Computed values

HSE06 on r2SCAN geometries gives P_Si at the C core of the 90° Shockley partial dislocation in silicon carbide (SiC) (space group F$\bar{4}$3m, cubic) (Burgers vector 1/6⟨112⟩, line along ⟨110⟩, glide plane (111), core structure: glide set, with the double-period reconstruction, one defect per 12.3 Å of line) (remark: not checked against measurements) a lowest-formation-energy charge state in the dislocation core, E$_{F}$ at midgap of 1 e and a stable q (bulk site, E$_{F}$ − E$_{V}$ = E$_{g}$/2) of 1 e.
HSE06 on r2SCAN geometries gives Se_P at the In core of the 90° Shockley partial dislocation in indium(III) phosphide (InP) (space group F$\bar{4}$3m, cubic) (Burgers vector 1/6⟨112⟩, line along ⟨110⟩, glide plane (111), core structure: glide set, with the double-period reconstruction, one defect per 16.7 Å of line) (remark: not checked against measurements) a most stable charge state at the dislocation core with the Fermi level 64% of the way up the gap of 1 e and a thermodynamically stable defect charge state in bulk, E$_{F}$ at 64% of the band gap above the VBM of 1 e.
HSE06 on r2SCAN geometries predicts that a single interstitial Mn atom in a-HfSiO$_{4}$ (E$_{F}$ − E$_{VBM}$ = E$_{g}$/2) (remark: not checked against measurements; a learned potential made the glass) has a lowest-energy charge state of 2 e.
HSE06 on r2SCAN geometries gives Be interstitial at the As-core 30° Shockley partial dislocation in boron arsenide (BAs) (space group F$\bar{4}$3m, cubic) (Burgers vector 1/6⟨112⟩, line along ⟨110⟩, glide plane (111), core structure: glide set, with its core atoms paired along the line, one defect per 13.5 Å of line) (remark: not checked against measurements) a lowest-formation-energy charge state in the dislocation core, E$_{F}$ at midgap of 0.00 e, a stable q (bulk site, E$_{F}$ − E$_{V}$ = E$_{g}$/2) of 2 e, an ε(0/-2) − E$_{VBM}$,bulk at the core of 1.03 eV, an ε(+2/+1) − E$_{VBM}$ in the bulk of 1.26 eV and an ε(+1/0) − E$_{VBM}$ in the bulk of 1.63 eV.